formula & space group & theory & mean hole effective mass m_h* [m_0] \\
\hline
MgMoTe2Cl2 & P3m1 & r²SCAN, averaged at 300 K & 1.12 \\